DFT results

Task: estimate the rev-vdW-DF2 result for Y₃Tl₃S₃TeSe₂ [Cm].
Answer: formation energy from the elements -1.50 eV/atom

Task: estimate the DFT-r2SCAN result for KFe₂IO₆ [R3] (remark: doubtful).
Answer: hole conductivity effective mass (directional harmonic mean) 3.276 m₀